α-cristobalite SiO2(101) with 4.9 single silanols per nm², band of the Hf-O stretch of O bonded to C and Hf (mixed with the rock of CH3 bonded to C; skeletal bend at CH bonded to two C and O; 2 modes per cell) at the reacting site after the step O-H* + Hf(OiPr)4 → O-Hf(OiPr)3* + iPrOH, 1.6 nm² cell
functional: r2SCAN+rVV10
remark: the product may have lower forms
⟨d⟩ of the stretching bonds: 1.997 Å
Cartesian IFC between the bonded atoms in the bond direction: 14.9 eV/Å²
relative contribution of the named vibration to the band: 37 %

β-Si3N4(0001) with NH2 and NH coverages of 6.0 and 6.0 nm⁻², band of the Si-N stretch of NH2 bonded to Si (mixed with the motion of the slab's own bonds; the lower in wavenumber of 2 such; one mode per cell) at the reacting site after the step N-H* + Hf(NEtMe)4 → N-Hf(NEtMe)3* + HNEtMe, 1.5 nm² cell
functional: rev-vdW-DF2
remark: the product may have lower forms
⟨d⟩ of the stretching bonds: 1.758 Å